DFT results

According to DFT-PBEsol, cubic PtRu3 (Pm-3m) (keeping the Fe3Pt lattice) has a lowest optical phonon at the zone centre (negative if imaginary) of 181.8 cm⁻¹.
At the DFT-r2SCAN level, trigonal WPbBaO6 (P312) (at a pressure of 2 GPa) shows a lowest optical phonon at the zone centre (negative if imaginary) of 25.66 cm⁻¹, a mean electronic relative permittivity of 4.557 and a long-wavelength refractive index (mean over directions) of 2.135.